First-principles data

- InGaZnO4 (amorphous, low density, 5.53 g/cm³), Zn atom (bonded to 4 O; 3.28 Å from the defect) at an O vacancy (charge 0; the missing O was bonded to 1 Ga and 2 Zn; nearest metals Zn at 1.7 Å, Ga at 1.9 Å, Zn at 2.5 Å, Zn at 3.3 Å and Ga at 3.8 Å): HSE06 on r2SCAN geometries (remark: such values missed their lab check; a learned potential made the glass; it may ionize in a larger cell) ⁶⁷Zn NMR quadrupolar coupling parameter C_Q 30.6 MHz